{"compound": "rock-salt MgO", "system": "N-for-O substitution paired with a N-for-O substitution (N_O–N_O), charge state +4, C_2v symmetry", "method": "r2SCAN", "length of the defect's N-N bond [Å]": 1.129, "total spin moment m_spin [μB]": 0}
{"compound": "2H-AlN", "system": "Y-for-Al substitution paired with a N interstitial (Y_Al–N_i), Cs geometry, charge q = 0", "method": "r2SCAN", "length of the defect's N-N bond [Å]": 1.351, "total spin moment m_spin [μB]": 1}